Simulation summary

O interstitial near the amorphous HfO2/amorphous In2O3 interface, interface 2, 2.9 Å into a-In2O3, charge +1: bonded to 1 Hf + 2 In, charge -2: bonded to 4 In by HISS (remark: one site in one model; the glass itself may hold the carrier; the defect moves or rebonds away from this site; not converged with the cell's size; the same calculation in HSE06 missed its lab check) -> defect level (0/-2) above EV of a-In2O3 2.54 eV